DFT results

At the PBEsol on HSE06 geometries level, C on Si's site next to Zn on Si's site in diamond cubic Si (Fd-3m) (charge -1, spin 1/2, about Cs symmetry, nucleus: Si with 4 Si at 2.36 to 2.38 Å, 3.9 Å from the atom with the most spin, mean of 2 alike) shows a net spin on the atom (in its Voronoi cell) of 0.030 electrons.
At the DD-PBE0 on HSE06 geometries level, an arsenic-for-silicon substitution (As_Si) in β-Si₃N₄ (charge -2, spin 1/2, about C1 symmetry, nucleus: Si with 4 N at 1.70 to 1.76 Å, 2.91 Å from the atom with the most spin) (remark: this charge is never the stable one) shows a net spin on the atom (in its Voronoi cell) of 0.013 electrons.
According to r²SCAN on HSE06 geometries, a fluorine-for-oxygen substitution (F_O) in ferroelectric orthorhombic HfO₂ (charge 0, spin 1/2, on the O site with 3 Hf at a mean 2.10 Å, about C1 symmetry, nucleus: F with 3 Hf at 2.19 to 2.28 Å and 1 O at 2.49 Å, part of the defect, 2.19 Å from the atom with the most spin) (remark: this charge is never the stable one; the electron may be partly the host's own) has a net spin on the atom (in its Voronoi cell) of 0.008 electrons.
According to PBEsol on HSE06 geometries, a zinc-for-silicon substitution (Zn_Si) in 4H-SiC (4H polytype, charge -1, spin 1/2, on the hexagonal site of Si, about Cs symmetry, nucleus: Si with 4 C at 1.86 to 1.90 Å, 1.86 Å from the atom with the most spin, mean of 2 alike) (remark: a mean over unlike nuclei or directions) has a net spin on the atom (in its Voronoi cell) of 0.009 electrons.